Calculated properties

r2SCAN on r2SCAN+rVV10 geometries run on clean c-TaN(100) with a distorted structure, N atom (bonded to 2 C and Sn; N-C 1.45 Å, N-Sn 2.07 Å) of intact adsorbed Sn(NMe2)4, coverage 0.65 per nm² (remark: the thin slab distorts; the surface is metastable, as it has a lower form; at best metastable, as a reacted form is lower; the hole is probably overscreened in this small cell; a charge-transfer final state, so the main line may lie higher) finished: q_Bader(N) with the core hole (hole charge included) = -1.18 e, number of electrons gained by the adsorbate on core-hole formation from Bader analysis, which overestimates the charge transfer = 0.75